Simulation summary

a learned potential run on a-(La2O3)0.294(SiO2)0.529(Al2O3)0.176 finished: density = 4.264 g/cm³, number density = 69.489 atoms/nm³, mean coordination of the cations = 5.337